hcp Ru Σ7 (21-30)[0001] symmetric tilt GB with Co at the boundary, dopant on Ru site, 1.64 dopant atoms/nm² by LDA (remark: the functionals differ on the solute's moment) → μ(Co solute) 0.68 μB
Co substituting for Ru at the Σ3 (112)[1-10] symmetric tilt grain boundary in CsCl-type RuAl, 2.29 solute atoms per nm² by r2SCAN (remark: the functionals differ on the solute's moment) → μ(Co solute) 1.77 μB
Co at the Σ9 (221)[1-10] symmetric tilt grain boundary in fcc Cu, dopant on Cu site, 1.3 dopant atoms/nm² by PBEsol (remark: the solute's site lies off the boundary plane) → μ(Co solute) 1.20 μB
substitutional Co on Al sites at the Σ3 (112)[1-10] STGB in CsCl-structured NiAl, segregant areal density 2.49 nm^-2 by PBEsol → μ(Co solute) 1.14 μB